crystal, system, theory, remark, result
polar o-Hf0.5Zr0.5O2 co-doped on the cation sublattice with Lu (12.5%) and Ta (12.5%), "fully relaxed, one Hf12Zr12Lu4Ta4O64 SQS, uniform shift-across (SA) switching path through Pbcm, O passing through the cation planes", PBEsol, not checked against measurements, "switching barrier Eb 145.6 meV per formula unit; ΔE between final and initial polarization states, E_final − E_initial, with dopants kept on their original sites -0.3 meV per formula unit; c-axis spontaneous polarization, half the polarization change on switching 66.9 μC/cm²"
wurtzite ZnO with 66.7% Mg on the cation sublattice, "0% biaxially strained (0001) film, disorder represented by a single Mg32Zn16O48 SQS, concerted polarization flip through the flat-layered hexagonal structure", r2SCAN, not checked against measurements, "switching barrier Eb 144.3 meV per formula unit; ΔE between final and initial polarization states, E_final − E_initial, with dopants kept on their original sites -0.2 meV per formula unit"
wurtzite GaN with Sc on 33.3% of the cation sites, "(0001) film at -1% biaxial strain, one quasi-random Ga32Sc16N48 cell, uniform polarization reversal through the layered hexagonal structure", PBEsol, not checked against measurements, "switching barrier Eb 359.6 meV per formula unit; ΔE between final and initial polarization states, E_final − E_initial, with dopants kept on their original sites 0.5 meV per formula unit"
polar orthorhombic ZrO2 (space group 29) with cation-site Y at 6.25% and compensating O vacancies on 1.56% of the O sublattice, "uniform switching through the tetragonal structure, (001) film, ε_biax = -1%, one quasirandom Zr30Y2O63 cell", LDA, not checked against measurements, "switching barrier Eb 25.3 meV per formula unit; ΔE between final and initial polarization states, E_final − E_initial, with dopants kept on their original sites 13.8 meV per formula unit; c-axis spontaneous polarization, half the polarization change on switching 52.1 μC/cm²"